Calculated properties

Compound & Symmetry & Case & Theory & Remark & Displacement d_max of the most displaced host atom [Å] \\
\hline
t-Te & - & neutral F in an interstitial position, 27-atom cell & PBE & doubtful & 0.214 \\
GaAl2PAs2 & P3m1 & neutral Cu in an interstitial position, 24-atom cell & PBE & - & 0.117 \\
alpha-WO3 & P4/nmm & neutral vacancy on the O sublattice (next to 1 W), 32-atom cell & PBEsol & - & 0.349 \\
CdZn2S3 & I-4m2 & neutral O in an interstitial position, 30-atom cell & r2SCAN & - & 0.590 \\